Calculated properties

Formula, System, Functional, Remark, Result
tetragonal perovskite BTO, Pb on the Ti site (PbTi), HSE06 hybrid DFT, the perfect host is probably unstable at 0 K; this charge state isn't settled, "nearest-neighbour Pb–O distance, charge state +1 2.11 Å; displacement of Pb from the lattice site in charge state +1 0.10 Å; nearest-neighbour Pb–O distance, charge state 0 2.11 Å; displacement of Pb from the lattice site in charge state 0 0.10 Å; nearest-neighbour Pb–O distance, charge state -2 2.29 Å; displacement of Pb from the lattice site in charge state -2 0.04 Å"
cuprite copper(I) oxide, Pb on the Cu site (PbCu), r2SCAN meta-GGA, -, "nearest-neighbour Pb–O distance, charge state +1 2.36 Å; displacement of Pb from the lattice site in charge state +1 0.04 Å; nearest-neighbour Pb–O distance, charge state -1 2.41 Å; displacement of Pb from the lattice site in charge state -1 0.48 Å"
cubic perovskite STO, Pb on the Ti site (PbTi), r2SCAN meta-GGA, -, "nearest-neighbour Pb–O distance, charge state 0 2.08 Å; displacement of Pb from the lattice site in charge state 0 0.00 Å; nearest-neighbour Pb–O distance, charge state -2 2.25 Å; displacement of Pb from the lattice site in charge state -2 0.26 Å"